DFT results

At the r2SCAN meta-GGA level, a 2D sheet of NbS2H (R3m, no. 160) (3 layers) (remark: doubtful) shows a conduction band minimum below the vacuum level of 4.32 eV. According to r2SCAN meta-GGA, a (100)-oriented film of LaRhSb2 (about 13 Å thick (on the ordered crystal's own axes), with Lu for the outermost La) has a workfunction of 4.24 eV. According to DFT (PBEsol), the point defect Li_Zn (site 1 of 3) in ordered CaZn2In0.5Ga1.5 (C222, no. 21) (1 in 12) has an electronic DOS in a window of about ±0.4 eV centered on the Fermi energy of 0.355 states/eV per atom. According to PBE0, the point defect Te_S (site 2 of 3) in ordered MoS0.6Se1.4 (Cm, no. 8) (11.1% Te) has a calculated widest DOS gap near the Fermi level EF of 2.147 eV and a calculated E_LUMO − E_HOMO of 2.147 eV. According to r2SCAN+SOC, PdAuIn2(10-10) surface (P-3m1, no. 164) (3.6 Å film) (remark: doubtful) has an electronic DOS in a window of about ±0.2 eV centered on the Fermi energy of 0.451 states/eV per atom. According to r2SCAN meta-GGA, HfZrMoSi2 (Cmmm, no. 65) has an electronic DOS in a window of about ±0.4 eV centered on the Fermi energy of 0.347 states/eV per atom, an arithmetic mean of the Voigt and Reuss shear moduli of 113.8 GPa, an E_VRH of 281.2 GPa, an excess enthalpy over a mechanical mixture of P4/mbm Hf2MoSi2 and P4/mbm Zr2MoSi2 of 0.415 meV/atom, a Poisson's ratio (Voigt–Reuss–Hill average) of 0.235 and an aggregate compressional wave velocity VP of 6.288 km/s. According to rVV10, the point defect Zn_Mo in molybdenum trioxide-II (25% Zn) has a total magnetic moment per cell of 4 μ_B and a maximum spin magnetic moment on a single atom of 1.453 μ_B. According to r2SCAN meta-GGA, Pb substituting for Sn in YZnSn (P63/mmc) (1 in 12) has an electronic DOS in a window of about ±0.4 eV centered on the Fermi energy of 0.173 states/eV per atom. According to mBEEF, tetragonal calcium titanate perovskite has a harmonic mean of the directional hole effective masses of 1.880 m_e. At the DFT (PBEsol) level, the point defect Pt_Ni (site 1 of 4) in Mn3Fe3Co2Ni4 (P4mm, no. 99) (25% Pt) shows an a of 2.505 Å, a unit cell dimension c of 21.07 Å, a ⟨d⟩ from the doped site to its 12 NNs of 2.597 Å and a relative variation of the volume per atom of 5.210 %. According to r2SCAN meta-GGA, MgRuFeP2 (I-4m2, no. 119) has an a of 3.913 Å and a unit cell dimension c of 9.027 Å. At the r2SCAN meta-GGA level, La3BiO3 (C2/m, no. 12) shows a calculated VBM–CBM gap of 0.84 eV.